Simulation summary

| Compound | System | Method | Remark | Dissociation energy into 2 separate interstitial H atoms 2.1 Å into amorphous Al₂O₃ (positive if bound), Fermi level at the valence band maximum of amorphous Al₂O₃ [eV] |
|---|---|---|---|---|
| complex of one oxygen vacancy and 2 hydrogen atoms near the a-Al₂O₃/a-SiO₂ interface | 1.2 Å into the amorphous Al2O3 from interface 1 | r²SCAN | one site in one model; a nearby site is lower; a lower state of another sort isn't counted; includes a wider rearrangement of the stack; a lower structure may be missing; the passivant doesn't stay bonded at the defect; an unsure charge correction; not checked against measurements | 0.51 |